[HSE06+SOC] tetragonal AlCuGeSe₄ (I4̄, no. 82), free holes: peak τ-scaled power factor σS²/τ at 300 K under the constraint abs(S) ≥ 100 μV K⁻¹ = 18 ×10¹⁰ W/(m K² s)